Compound & Space group & Case & Functional & Volume per atom [Å³ per atom] \\
\hline
rhombohedral lithium indium oxide (LiInO2) & R-3m & uniaxial strain ε = +0.75% along [0001] & PBEsol & 10.9 \\